Q: What does DFT-r2SCAN give for an O atom (bonded to 1 Ga and 3 Zn at 1.89 to 2.20 Å) in InGaZnO₄ in a low-density amorphous state at 5.53 g/cm³ (defect-free, melt-quenched sample 3) (remark: such values missed their lab check; a learned potential made the glass)?
A: The ¹⁷O NMR quadrupolar coupling parameter C_Q is -1.75 MHz and the EFG asymmetry parameter η is 0.53.

Task: estimate the HSE06 on r²SCAN geometries result for an O atom (bonded to 1 Ga and 2 Zn; 3.41 Å from the defect) at an O vacancy (charge 0; the missing O was bonded to 1 In and 2 Ga; nearest metals In at 1.5 Å, Ga at 1.7 Å, Ga at 2.8 Å, Zn at 3.2 Å and Zn at 3.3 Å) in amorphous indium gallium zinc oxide with an atomic ratio of In:Ga:Zn = 2:1:1 (remark: such values missed their lab check; a learned potential made the glass).
Answer: ¹⁷O NMR quadrupolar coupling parameter C_Q 4.92 MHz